First-principles data

We ran PBEsol at r2SCAN's lattice on P on Si's site next to interstitial O in α-quartz SiO2 (space group P3221) (charge +1, C1 symmetry, local vibrational mode: the 2nd highest of 2, shared by the defect's P and O, in a phonon gap) (remark: its lab check passed, but had no case like this) and found that its harmonic wavenumber is 903 cm-1.
We ran r2SCAN+rVV10 on the band of the umbrella of CH3 bonded to Si (3 modes per cell) at the reacting site after the step N-H* + SiMe3(NMe2) → N-SiMe3* + HNMe2 on dimerized Si(100)-(2×1) slab with one Si–NH$_2$ and one Si–H bond per dimer (all Si–NH$_2$ on the same side of the row) (cell area 1.2 nm²) (remark: the product may have lower forms) and found that its harmonic wavenumber (intensity-weighted mean) is 1259 cm-1 and its harmonic wavenumber with D in place of H is 1001 cm-1.
We ran r²SCAN on the F$_\text{i}$–Al$_\text{Si}$ pair in 4H-silicon carbide (space group P6$_3$mc) (4H polytype, charge 0, Cs symmetry, local vibrational mode: the highest of 4, mainly a stretch of C-F) (remark: may lie within the host's longitudinal optical band) and found that its harmonic wavenumber is 977 cm-1.
When the H$_\text{i}$–Fe$_\text{Ga}$ pair in alpha-gallium nitride (charge 0, Cs symmetry, local vibrational mode: the 2nd highest of 4, a bend or wag of H across its bond to N) is calculated with RPBE at r2SCAN's lattice, the harmonic wavenumber is 869 cm-1.
We ran r2SCAN+rVV10 on the band of the O-H stretch of hydrogen-bonded OH bonded to two Hf (3 modes per cell) on hydroxylated m-HfO$_2$($\bar{1}$11) (2.3 terminal OH and 2.3 μ-OH per nm²) (cell area 1.3 nm²) (remark: such values missed their lab check in r2SCAN+rVV10) and found that its harmonic wavenumber (intensity-weighted mean) is 3112 cm-1 and its harmonic wavenumber with D in place of H is 2270 cm-1.
We ran GGA-PBEsol on the band of the Si-F stretch of F bonded to Si (mixed with the Si-N stretch of NH bonded to two Si; motion of the slab's own bonds; the higher in wavenumber of 2 such; 2 modes per cell) on amorphous Si3N4 with 4.3 F and 4.3 NH per nm² (1.2 nm² cell) (remark: such values missed their lab check in r2SCAN+rVV10; one small patch, and a learned potential made the glass) and found that its harmonic wavenumber (intensity-weighted mean) is 908 cm-1.
When the band of the Si-O stretch of O bonded to two Al and Si (one mode per cell) at the reacting site after the step O-H* + SiCl4 → O-SiCl3* + HCl on hydroxylated α-Al2O3(0001), with 15.3 bridging OH per nm² (1.4 nm² cell) is calculated with r2SCAN+rVV10 (remark: such values missed their lab check in r2SCAN+rVV10; the product may have lower forms), the harmonic wavenumber is 1028 cm-1 and the harmonic wavenumber with D in place of H is 1027 cm-1.
We ran GGA-PBEsol on the band of the Al-N stretch of NH2 bonded to Al and Hf (mixed with the motion of the slab's own bonds; one mode per cell) at the reacting site after the step N-H* + Hf(NMe2)4 → N-Hf(NMe2)3* + HNMe2 on AlN(10-10), with one NH2 on each top Al and one H on each top N (0.9 nm² cell) (remark: the product may have lower forms) and found that its harmonic wavenumber is 665 cm-1.